Computed values

PBEsol+SOC run on HfNbSiGe (space group P2₁/m) finished: electronic density of states near the Fermi level (within about 0.2 eV) = 0.428 states/eV per atom
r2SCAN run on zinc silicon arsenide (ZnSiAs₂) (space group I4̄2d), at the lattice parameters of SnSiAs₂ finished: electronic density of states near the Fermi level (within about 0.2 eV) = 0.158 states/eV per atom
r2SCAN run on Y₅CoPd₄ (space group P4/mmm), at the lattice parameters of Y₅CoAg₄ finished: electronic density of states near the Fermi level (within about 0.2 eV) = 0.559 states/eV per atom, spin polarisation near the Fermi level = 2.59 %, max. atomic spin moment m_s = 1.618 μB
r2SCAN+rVV10 run on NiCoSn8 (space group C222) finished: electronic density of states near the Fermi level (within about 0.2 eV) = 0.396 states/eV per atom
BEEF-vdW run on Ti₃WCu₃ (space group R3m) finished: electronic density of states near the Fermi level (within about 0.2 eV) = 0.960 states/eV per atom
r2SCAN+rVV10 run on simple cubic antimony finished: electronic density of states near the Fermi level (within about 0.2 eV) = 0.470 states/eV per atom, average electron speed at the Fermi level = 16.20 10⁵ m/s
optB88-vdW run on copper(II) hexafluorotitanate (CuTiF₆) (space group Immm), at the lattice parameters of CuZrF₆ finished: electronic density of states near the Fermi level (within about 0.2 eV) = 0.839 states/eV per atom, max. atomic spin moment m_s = 0.000 μB
PBEsol+SOC run on FeAu₈ (space group I4/mmm) finished: electronic density of states near the Fermi level (within about 0.2 eV) = 0.735 states/eV per atom, max. atomic spin moment m_s = 3.070 μB, maximum on-site orbital magnetic moment (absolute value) = 0.009 μB
rev-vdW-DF2 run on Nb₂WCo₄Cu (space group Pmmm) finished: electronic density of states near the Fermi level (within about 0.2 eV) = 0.885 states/eV per atom
PBEsol+SOC run on Ta₇Ru (space group I4/mmm) finished: electronic density of states near the Fermi level (within about 0.2 eV) = 0.872 states/eV per atom
vdW-DF-cx run on CoCu₃Al₄ (space group P4/mmm) finished: electronic density of states near the Fermi level (within about 0.2 eV) = 0.336 states/eV per atom, spin polarisation near the Fermi level = -10.58 %, max. atomic spin moment m_s = 0.229 μB
MS-PBEl run on CrMg₆ (space group Fm3̄m) (remark: not the ground state) finished: electronic density of states near the Fermi level (within about 0.2 eV) = 0.442 states/eV per atom, max. atomic spin moment m_s = 3.861 μB
HSEsol run on ZnGaSnBi₃ (space group Imm2) finished: electronic density of states near the Fermi level (within about 0.2 eV) = 0.079 states/eV per atom
LDA run on ZrMo₂Se₄Te₂ (space group Cm), (010) plane strained biaxially by +3% finished: electronic density of states near the Fermi level (within about 0.2 eV) = 0.472 states/eV per atom
PBEsol run on V₄CrCo₃ (space group P4/mmm), (001) plane strained biaxially by -2% finished: electronic density of states near the Fermi level (within about 0.2 eV) = 1.076 states/eV per atom, spin polarisation near the Fermi level = 43.50 %, max. atomic spin moment m_s = 1.162 μB, half-trace of the in-plane stress tensor (compression negative) = -5.886 GPa
PBEsol run on CaMnRhP₂ (space group I4̄m2) finished: electronic density of states near the Fermi level (within about 0.2 eV) = 0.430 states/eV per atom